Computed values

1. tetragonal TiAl₂SrO₆ (No. 123): DFT-PBE volume 10.1 Å³ per atom
2. trigonal Sn₂PbC₃ (No. 156), -2% strain applied along the [0001] axis: PBE+D3 energy relative to the unstrained structure 5.306 meV/atom, uniaxial stress (tension positive) -5.008 GPa
3. monoclinic Ru₂TiCrO₈ (No. 10): PET-MAD-S 1.6 (machine-learned potential) bulk elastic modulus 244 GPa
4. PtCo3GeSi3 (Pm): DFT-PBE average of the 10 shortest interatomic distances from the Co site 2.550 Å
5. AuSn8Sb (C222): DFT-r2SCAN volume 27.6 Å³ per atom
6. monoclinic Al₃InO₆ (No. 8): MACE-MPA-0+D3(BJ) (machine-learned potential) minimum optical phonon frequency ω_min at the Γ point (imaginary modes negative) 81.06 cm^-1
7. trigonal AlYN₂ (No. 156): DFT-PBEsol bulk elastic modulus 138 GPa
8. hexagonal niobium disulphide (No. 194): r2SCAN+rVV10 formation energy -1.24 eV per atom [expt.: NbS2 (phase not stated): formation enthalpy -356 kJ/mol (298.15 K)]